Calculated properties

Within r2SCAN with HSE06 band edges, lithium-site cobalt in lithium boron nitride (Li₃BN₂) (P2₁/c, no. 14) (site multiplicity 4, Wyckoff letter e, coordinates 0.24 0.21 0.31) is found to have a no-phonon line energy for hole trapping by the defect in charge state 0 of 2.57 eV, a Franck–Condon shift for hole capture at charge 0 of 1.15 eV, an average vibrational quantum for hole capture by a center of charge 0 of 68 meV, a S (Huang–Rhys, lower bound) for h⁺ capture at q = 0 of 16.8, a ΔE_b (classical, nonradiative hole capture, q = 0) of 0.44 eV and a photoluminescence peak energy for radiative recombination of a valence-band hole with the defect in charge state 0 of 1.42 eV.